Calculated properties

Task: estimate the PBEsol ΔSCF on r2SCAN geometries result for the vacancy-silicon pair (Vac_In–Si_In) in InP (indium phosphide) (charge -2, atom: P with 3 In at 2.52 to 2.53 Å, 2.2 Å from the defect) (remark: such values missed their lab check, which had only other elements; one k-point can split like atoms by about 0.3 eV).
Answer: core-level P 2p binding-energy shift (relative to the perfect crystal) -0.97 eV

Task: estimate the HSE06 ΔSCF on r2SCAN geometries result for P on Si's site next to a vacancy of O in ZrSiO4 (I41/amd) (charge +1, atom: P with 3 O at 1.60 Å, part of the defect) (remark: such values missed their lab check, which had only other elements).
Answer: core-level P 2p binding-energy shift (relative to P on Si's site at charge +1) -1.85 eV